DFT results

Crystal  Case  Functional  Remark  net Pt deposition per ALD cycle at 100 °C [atoms/nm²]  net Si deposition per ALD cycle at 100 °C [atoms/nm²]  net Pt deposition per ALD cycle at 200 °C [atoms/nm²]  net Si deposition per ALD cycle at 200 °C [atoms/nm²]  net Pt deposition per ALD cycle at 300 °C [atoms/nm²]  net Si deposition per ALD cycle at 300 °C [atoms/nm²]
thermal ALD of PtSi on Si-terminated PtSi(011) (axes b < a < c) from Pt(MeCp)(CH3)3, then Si2H6  doses: 10 Pa for 2 s then 100 Pa for 10 s, with 5 s purges  a mean-field microkinetic model on RPBE//rev-vdW-DF2 (worse than guessing on published processes)  this model missed its lab check; growth from the precursor alone may be false; the model has no sink for the precursor's carbon, so any that stays limits growth; saturation is unsure, as dense layers rebuild the surface; no growth of PtSi; that may be false, as this functional puts deposition too far uphill  0.00  0.00  0.00  0.00  0.00  0.00